Calculated properties

At the LDA (VWN) level, Sc₂BiO₄Br (P4/mmm) shows a hole effective mass (harmonic mean over directions) of 1.298 m_e.
At the PBE level, LaY₃O₆ (R3) ((0001)-plane biaxial strain: +2.4%, cell clamped out of plane) (remark: doubtful) shows a hole effective mass (harmonic mean over directions) of 2.506 m_e.
According to rev-vdW-DF2, HfPtS4 (P2/m) (-0.8% uniaxial strain along [001]) has a hole effective mass (harmonic mean over directions) of 0.556 m_e.
At the r²SCAN level, WMoSe₂Te₂ (P3m1) ((0001)-plane biaxial strain: +2.25%, cell clamped out of plane) shows a hole effective mass (harmonic mean over directions) of 0.857 m_e.
At the PW91 level, Ba2LaNbO6 (C2/m) (-3% biaxial strain in the (100) plane) (remark: doubtful) shows a hole effective mass (harmonic mean over directions) of 3.073 m_e.
According to GLLB-SC, BeZnSeTe (P3m1) (ε_biax = -3% in the (0001) plane) has a hole effective mass (harmonic mean over directions) of 0.312 m_e.
At the PBE level, GeSi₂O₆ (C2) (remark: doubtful) shows a hole effective mass (harmonic mean over directions) of 3.261 m_e.
At the PBE level, GaAlPSb (R3m) shows a hole effective mass (harmonic mean over directions) of 0.136 m_e, a modulus of rigidity (Hill average) of 36.57 GPa, a modulus of elasticity (Hill average) of 91.23 GPa, an elastic tensor component C11 of 116.2 GPa and an elastic tensor component C12 of 35.73 GPa.
According to LDA, a free-standing 2D crystal of ordered Hf₀.₅Zr₀.₅Se₂ (uniaxially strained by +3% along a shortest lattice vector, transverse dimensions unchanged) has a hole effective mass (harmonic mean over directions) of 0.152 m_e, a strain energy of 7.428 meV atom⁻¹ and a uniaxial stress (tension positive) of 2.056 N/m.
At the LDA level, Hf3ZrO8 (C2/m) (-3% biaxial strain in the (001) plane) (remark: doubtful) shows a hole effective mass (harmonic mean over directions) of 3.466 m_e.
At the vdW-DF-cx level, a free-standing 2D crystal of GaSBr (biaxial strain ε∥ = +1%) shows a hole effective mass (harmonic mean over directions) of 0.460 m_e, a strain energy of 1.656 meV atom⁻¹ and an average in-plane stress σ2D (+ tensile, − compressive) of 0.865 N/m.
At the vdW-DF-C09 level, SnGeSeTe (Pmn2₁) (ε_biax = +1.5% in the (010) plane) shows a hole effective mass (harmonic mean over directions) of 0.242 m_e.
According to PBEsol, Cu2InScO4 (P2/m) (remark: doubtful) has a hole effective mass (harmonic mean over directions) of 3.522 m_e.
Experiment gives unstrained TiO2 (anatase, I41/amd) a hole mass of 0.8 m_e (298 K). According to WC, TiO₂ (P3₁21) (-1% strain applied along the [0001] axis) (remark: doubtful: the cells may differ in a second way, such as a distortion that only some of them made, so their differences needn't come from the stated change) has a hole effective mass (harmonic mean over directions) of 2.086 m_e, a strain energy of -9.815 meV atom⁻¹ and a uniaxial stress (tension positive) of 1.718 GPa.
According to PBEsol, Ba₂HfZrO₆ (Fm3̄m) (under an applied pressure of 3 GPa) (remark: doubtful) has a hole effective mass (harmonic mean over directions) of 1.167 m_e.
According to r2SCAN+rVV10, PbZnSeTe (P3m1) has a hole effective mass (harmonic mean over directions) of 0.465 m_e.